DFT results

When Se on N's site in β-Si3N4 in P63/m (2c (on the threefold axis) N site, charge -1, no free-carrier scattering, averaged over directions) is calculated with r2SCAN + T-matrix and Boltzmann transport (remark: this method missed its lab check on dopants that give free carriers; the defect's scattering is probably a little low; may not be converged in the phonon mesh; this method makes the pure crystal's conductivity far too high), the lattice thermal conductivity at 300 K (1e17 defects/cm³) is 204 W/(m K), the lattice thermal conductivity at 300 K (1e18 defects/cm³) is 196 W/(m K), the lattice thermal conductivity at 300 K (1e19 defects/cm³) is 155 W/(m K) and the lattice thermal conductivity at 300 K (1e20 defects/cm³) is 73.9 W/(m K).
When a bilayer of α-In2Se3-type In2S3 (fourfold side up) on α-In2Se3-type In2S3 (fourfold side down) sliding from AbBcA BaCcB to AbBcA CbAaC stacking (at -2% biaxial strain, sites lettered from the bottom, anions in capitals) is calculated with LDA (remark: not checked against measurements; a layer's own planes slip at some shifts, so it may keep its form only by symmetry), the energy of a shear domain wall (Frenkel-Kontorova model) is 0.710 eV/nm, the energy of a tensile domain wall (Frenkel-Kontorova model) is 1.336 eV/nm and the width of a tensile domain wall (Frenkel-Kontorova model) is 6.56 nm.